First-principles data

According to DFT (r2SCAN), the (001) face of Co4 Ru1 (space group C2/m) (15.8 Å film) (remark: doubtful: it includes the strain energy of another functional's geometry) has a surface energy per unit area of 2.75 J/m2.
At the DFT-PBEsol level, the (0001) face of A7 Sb (11.0 Å film) shows a surface energy per unit area of 0.29 J/m2.